{"compound": "tmeda adsorbed on Ni/Si-terminated NiSi(010) (axes b < a < c)", "system": "tmeda: tetramethylethylenediamine", "method": "rev-vdW-DF2", "adsorption zero-point energy difference, adsorbed minus free state [eV]": 0.09, "net QTAIM charge on the adsorbate [e]": -0.04, "Δφ on adsorption at 1.16 nm² per adsorbate [eV]": -1.96, "highest unscaled harmonic adsorbate frequency ω_max [cm-1]": 3030}
{"compound": "oxygen vacancy with incorporated nitrogen near the interface between amorphous Al2O3 and the amorphous InGa3Zn2O8 beneath it", "system": "5.2 Å deep in a-Al2O3, measured from interface 1", "method": "HSE06", "remark": "one site in one model; this method missed its lab check", "isotropic hyperfine coupling constant A_iso of the 14N nucleus with the most spin density, charge state +3 [MHz]": 31.4}
{"compound": "gaseous AlH2(OH2)", "system": "name: aquadihydridoaluminium", "method": "B2GP-PLYP-D3(BJ)//ωB97X-D3(BJ)", "remark": "not checked against measurements", "vertical ionisation energy (VIE) [eV]": 6.70, "IE_ad [eV]": 5.52, "EA (adiabatic, anion made up of loosely associated fragments) [eV]": 0.82, "vertical detachment energy of the anion (weakly bound fragments) [eV]": 1.77}
{"compound": "amorphous InGaZnO4", "system": "reaction Ga-O + HF → Ga-F + H-O of one molecule with one Ga-O bond, at one 1.92 Å bond picked as typical, with the attacked Ga bonded to 5 O, and the leaving O to 1 Ga, 2 Zn and 1 In at angles of 102°, 105° and 109° to the bond", "method": "PBE0-D3(BJ) on r2SCAN+rVV10 geometries", "remark": "a learned potential made the glass; the molecule falls apart with no barrier; the attacked bond doesn't fully break", "calculated HOMO–LUMO gap of the product cell at Γ [eV]": 3.52}
{"compound": "overlayer of CH3C on Si-terminated CoSi2(111)", "system": "1.12 nm² of surface per periodic cell", "method": "r2SCAN+rVV10//rev-vdW-DF2", "remark": "not checked against measurements", "mean energy of formation per adsorbate from CH4(g) and H2(g) at 0.9 per nm² [eV]": 2.53}
{"compound": "the gas-phase dissociation NbF2Cl⁺ → NbF2⁺ + Cl", "method": "ωB97M-V//ωB97X-D3(BJ)", "remark": "not checked against measurements", "dissociation energy (T = 0 K) [eV]": 3.97}
{"compound": "amorphous Si3N4 with 4.3 NH2 and 4.3 NH per nm²", "system": "reaction [C5H7O2]* + MoOF4 → F* + [C5H7O2]MoOF3 at a full inhibitor layer of acetylacetone (enol) (bound by Hacac + NH2* → C5H7O2* + NH3; 3.4 per nm²), less one molecule per cell,, 1.16 nm² cell", "method": "r2SCAN+rVV10", "remark": "not checked against measurements; its edge-sharing tetrahedra may be unusually reactive; one patch of a glass that a learned potential made; the slab has a lower form", "reaction energy with the products still adsorbed, referenced to the separated reactants [eV]": -0.52, "ΔE, separated reactants → separated products [eV]": -0.74}
{"compound": "hydroxylated (101) surface of α-cristobalite SiO2, 4.9 OH nm⁻², all single silanols", "system": "reaction B-O-H* + Hf(NMe2)4 → B-O-Hf(NMe2)3* + HNMe2 (next cycle's ligand exchange; following O-H* + BCl3 → O-BCl2* + HCl and then O-BCl2* + H2O → O-BCl(OH)* + HCl and then O-BCl(OH)* + H2O → O-B(OH)2* + HCl; the grafted B is bonded to one O of the surface), cell cross-section 1.63 nm² parallel to the surface", "method": "RPBE//r2SCAN+rVV10", "remark": "r2SCAN+rVV10 missed its lab check on barriers; a lower path may exist", "Ea (relative to the adsorbed state) [eV]": 0.64, "transition state energy with respect to the isolated reactants [eV]": 0.43, "barrier for the back reaction of the adsorbed products [eV]": 1.27, "maximum uphill energy along the full pathway through desorption, from any state to any later one [eV]": 1.38}